Computed values

When an O vacancy (charge +1; the missing O was bonded to 1 In, 1 Ga and 1 Zn; nearest metals In at 2.3 Å, Zn at 2.3 Å, Ga at 2.6 Å, Zn at 3.2 Å and Zn at 3.4 Å) in low-density amorphous InGaZnO4 (5.53 g/cm³) is calculated with LAK on r²SCAN geometries (remark: not checked against measurements; a learned potential made the glass; it may ionize in a larger cell), the standard deviation of the whole ESR pattern from In, Ga and H hyperfine splittings is 561.9 mT, the standard deviation of the whole ESR pattern from In, Ga and H hyperfine splittings (without the nucleus that adds most) is 18.7 mT and the participation ratio of the spin (as a share of a cell of about 170 atoms) is 0.032.